Task: estimate the r²SCAN result for BaPd2Cu3 (P6/mmm).
Answer: colour CIELAB (L*) 76, colour CIELAB (a*) 2, colour CIELAB (b*) 0.00 and colour CIELAB (C*) 2

Task: estimate the r²SCAN result for BaZn$_3$ intermetallic (Pmmn).
Answer: colour CIELAB (L*) 78, colour CIELAB (a*) 7, colour CIELAB (b*) 6 and colour CIELAB (C*) 9

Task: estimate the r²SCAN result for Rh$_8$Pt intermetallic (I4/mmm).
Answer: colour CIELAB (L*) 93, colour CIELAB (a*) 0.00, colour CIELAB (b*) 4 and colour CIELAB (C*) 4

Q: What does r²SCAN give for the strontium copper phosphide Sr$_2$CuP$_2$ (C2/m)?
A: The colour CIELAB (L*) is 67, the colour CIELAB (a*) is -1, the colour CIELAB (b*) is 1 and the colour CIELAB (C*) is 1.

Task: estimate the r²SCAN result for MgZr$_2$Rh$_2$ intermetallic (Immm).
Answer: colour CIELAB (L*) 74, colour CIELAB (a*) 4, colour CIELAB (b*) -1 and colour CIELAB (C*) 4

Q: What does r²SCAN give for SrNi$_6$Sn$_6$ intermetallic (Immm)?
A: The colour CIELAB (L*) is 75, the colour CIELAB (a*) is 1, the colour CIELAB (b*) is 0.00 and the colour CIELAB (C*) is 1.

Q: What does r²SCAN give for the yttrium iron rhodium boride Y$_2$FeRh$_4$B$_4$ (Fmmm)?
A: The colour CIELAB (L*) is 79, the colour CIELAB (a*) is -3, the colour CIELAB (b*) is 5 and the colour CIELAB (C*) is 6.

Task: estimate the r²SCAN result for the lutetium platinum boride LuPt$_2$B (P6$_2$22).
Answer: colour CIELAB (L*) 75, colour CIELAB (a*) -4, colour CIELAB (b*) 4 and colour CIELAB (C*) 6

Task: estimate the r²SCAN result for ordered CoIn$_{0.5}$Ga$_{0.5}$ (P4/mmm).
Answer: colour CIELAB (L*) 74, colour CIELAB (a*) 2, colour CIELAB (b*) 2 and colour CIELAB (C*) 3

Task: estimate the r²SCAN result for Ca$_3$Zn$_2$Al$_7$ intermetallic (R-3m).
Answer: colour CIELAB (L*) 84, colour CIELAB (a*) -1, colour CIELAB (b*) 1 and colour CIELAB (C*) 1

Q: What does r²SCAN give for Sc$_5$Rh$_4$Cu intermetallic (P4/mmm)?
A: The colour CIELAB (L*) is 73, the colour CIELAB (a*) is 8, the colour CIELAB (b*) is 18 and the colour CIELAB (C*) is 20.

Q: What does r²SCAN give for SrAg$_9$Al$_2$ intermetallic (I4$_1$/amd)?
A: The colour CIELAB (L*) is 93, the colour CIELAB (a*) is 0.00, the colour CIELAB (b*) is 6 and the colour CIELAB (C*) is 6.

Q: What does r²SCAN give for PtAgIn$_4$ intermetallic (P4/mmm)?
A: The colour CIELAB (L*) is 84, the colour CIELAB (a*) is -1, the colour CIELAB (b*) is -10 and the colour CIELAB (C*) is 10.

Q: What does r²SCAN give for ZrNiIn$_2$ intermetallic (Cmcm)?
A: The colour CIELAB (L*) is 75, the colour CIELAB (a*) is 2, the colour CIELAB (b*) is 3 and the colour CIELAB (C*) is 3.

Q: What does r²SCAN give for the lanthanum magnesium germanide LaMg$_5$Ge$_2$ (Immm)?
A: The colour CIELAB (L*) is 78, the colour CIELAB (a*) is 3, the colour CIELAB (b*) is -3 and the colour CIELAB (C*) is 5.

Q: What does r²SCAN give for Ba$_2$Zn$_3$In$_4$Sn intermetallic (P-4m2)?
A: The colour CIELAB (L*) is 81, the colour CIELAB (a*) is 0.00, the colour CIELAB (b*) is -2 and the colour CIELAB (C*) is 2.